Computed values

[r²SCAN] ZrGaGe (I41/amd), (118) surface: surface energy σ = 1.3 J m-2
[RPBE] (01-15) AgSn4Se8 surface (R-3m, #166): surface energy σ = 0.1 J m-2
[r²SCAN+rVV10] (114) scheelite ZrGeO4 surface: surface energy σ = 1.6 J m-2
[r²SCAN] Hf7NbN8 (Fm-3m), (100) surface: surface energy σ = 1.6 J m-2
[r²SCAN] (4-1-32) KZn4Sb3O12 surface (R3, #146) (remark: may be polar): surface energy σ = 1.2 J m-2
[r²SCAN] Y5Ni2Te2 (Cmcm), (010) surface, no spin: surface energy σ = 0.8 J m-2
[r²SCAN] (-111) Bi16GeO19(SO3)7 surface (P1, #1): surface energy σ = 0.5 J m-2
[r²SCAN] (211) Zr3Al2N surface (P4_132, #213): surface energy σ = 1.9 J m-2
[r²SCAN] (100) Zr2AlSi2 surface (P4/mbm, #127): surface energy σ = 1.3 J m-2
[r²SCAN] (031) Cu13Si2 surface (P-1, #2): surface energy σ = 1.4 J m-2
[r²SCAN+rVV10] Zn4Te3Se (I-42m), (110) surface: surface energy σ = 0.5 J m-2
[r²SCAN] (110) Y3Mg2Ru surface (Cmmm, #65): surface energy σ = 1.1 J m-2